First-principles data

4H-silicon carbide (P63mc, No. 186), -2% strain applied along the [0001] axis | PBEsol | static k value: 10 [experiment: unstrained SiC (4H, P63mc): static permittivity 9.7 (300 K)]
orthorhombic LAO (LaAlO3) (Imma, No. 74), shear strain of +3.38% between the [100] and [010] directions | PBEsol | static k value: 25 [experiment: unstrained LaAlO3 (phase not stated): static permittivity 23 (ceramic, at microwave frequency)]